Calculated properties

formula  case  theory  remark  ΔE_TS (vs. separated reactants) [eV]  activation barrier from the adsorbed state [eV]  transition-state energy difference between the inhibited and uninhibited surfaces (inhibited − uninhibited, each at its best site) [eV]
methylated amorphous SiO2 (a model of SiOCH), with 2.8 Si-CH3 and 1.4 OH per nm²  reaction Ru(tmm)(CO)3 → Ru(tmm)(CO)2* + CO (Ru(tmm)(CO)3 = tricarbonyl(trimethylenemethane)ruthenium) at a full inhibitor layer of octylphosphonic acid (bound by OctPO3H2 + OH* → PC8H18O3* + H2O; 0.7 per nm²), 1.45 nm² cell  HSE06-D3(BJ)//r²SCAN+rVV10  not checked against measurements; a spectator ligand has slipped on or left its metal; from a constrained structure, not a true saddle; one patch of a glass that a learned potential made; the constraint may raise the top; the slab may have a lower form; the true top may be higher  1.77  2.48  0.61